According to DFT (r2SCAN), an O atom (bonded to 1 In and 2 Ga; 3.84 Å from the defect) at an O vacancy (charge 0; the missing O was bonded to 2 In and 1 Ga; nearest metals Ga at 1.6 Å, In at 1.7 Å, In at 2.5 Å, In at 3.5 Å and In at 3.5 Å) in non-crystalline InGaZnO4 formed by cooling at 270 kelvin per picosecond (remark: such values missed their lab check; a learned potential made the glass) has an oxygen-17 quadrupolar coupling C_Q of 4.56 MHz and an asymmetry ηQ of the quadrupole coupling tensor of 0.64.